Q: What does OFR2 give for Zn₃STeSe (space group Cc, No. 9) (remark: doubtful: it includes the strain energy of another functional's geometry)?
A: The E_mix (ref. Zn₃SSe₂ and Zn₃STe₂, both Cc) is 9.109 meV per atom.

Task: estimate the HSE06 result for Zn₆S₂Te₃Se (space group P1, No. 1) (remark: doubtful: it includes the strain energy of another functional's geometry).
Answer: E_mix (ref. Zn₃SSe₂ and Zn₃STe₂, both Cc) 7.666 meV per atom